{"formula": "FeCu2SiSe4", "sg": "Fmm2, #42", "case": "neutral Cu_Fe center, supercell size: 32 atoms, reference: pure elements", "xc": "PBEsol", "defect formation enthalpy ΔHf [eV]": -0.5}
{"formula": "Y2ZrSb3", "sg": "I4/mmm", "case": "P substituting for Sb (next to 2 Y and 4 Zr), 1 in 15", "xc": "BEEF-vdW", "substitution energy E_sub [eV]": -1.4}